{"compound": "tetragonal Cd2GeS4", "space_group": "#121", "method": "r2SCAN", "Debye temperature from elastic wave velocities [K]": 214.6}
{"compound": "monoclinic Ga2As2Se3Te3", "space_group": "#10", "system": "fixed Ga2Sb2Se3Te3 cell", "method": "rVV10", "Debye temperature from elastic wave velocities [K]": 151.3}
{"compound": "trigonal Au2Se", "space_group": "#164", "method": "r2SCAN", "Debye temperature from elastic wave velocities [K]": 166.3}
{"compound": "trigonal NaRhS2", "space_group": "#164", "method": "r2SCAN", "Debye temperature from elastic wave velocities [K]": 387.4}
{"compound": "rhombohedral MgPbSSe", "space_group": "#160", "method": "PBEsol", "Debye temperature from elastic wave velocities [K]": 267.7}
{"compound": "monoclinic Au2AgPd2Zn2", "space_group": "#12", "method": "PBEsol", "Debye temperature from elastic wave velocities [K]": 218.1}
{"compound": "orthorhombic Na2SnBr4", "space_group": "#65", "method": "WC", "Debye temperature from elastic wave velocities [K]": 149.2}
{"compound": "hexagonal SiGe", "space_group": "#187", "method": "PBEsol", "Debye temperature from elastic wave velocities [K]": 449.6}